Simulation summary

gas-phase reaction AlBr2I → AlBr2 + I
functional: RPBE//PBE0-D3(BJ)
remark: not checked against measurements
reaction enthalpy at 298 K: 285.4 kJ/mol

wurtzite-structure GaN with 4.17% of its cation sites occupied by Sc, σ = 0, Ga₄₆Sc₂N₄₈ SQS (one configuration), homogeneous P reversal, wurtzite → h-BN-like → inverted wurtzite
functional: LDA
remark: the same calculation in r2SCAN+rVV10 missed its lab check; real films switch at far lower fields
intrinsic coercive field from the path's steepest slope (forward): 38.9 MV/cm
intrinsic coercive field from the path's steepest slope (backward): 38.9 MV/cm

aqueous-phase scission of the silicon–oxygen bond in Si(OH)₂F-OSiH₃ (a molecular model for SiO₂) by the OH⁻ ion, microsolvated by 3 extra waters, 1 mol/L etchant, associative route
functional: ωB97M-V/SMD//B3LYP-D4
remark: this method missed its lab check
electronic energy of the reactant complex relative to the separated reactants: -105.4 kJ/mol
electronic energy of the first transition state relative to the separated reactants (Si-O forms and 2 H transfers): -53.8 kJ/mol
electronic energy of the intermediate relative to the separated reactants (adduct): -112.7 kJ/mol
electronic energy of the second transition state relative to the separated reactants (Si-O breaks): -75.6 kJ/mol
electronic energy of the product complex relative to the separated reactants: -96.9 kJ/mol

RuCl2(CO)2 adsorbed on Ru(0001) precovered with 5.9 N per nm², 1.02 nm² cell
functional: optB88-vdW//rev-vdW-DF2
remark: the same calculation in rev-vdW-DF2 missed its lab check on clean surfaces
formation energy (against Ru(s), CH4(g), H2O(g), HCl(g) and H2(g)): 1.09 eV
change in adsorption energy from the clean surface (positive if weaker): 1.52 eV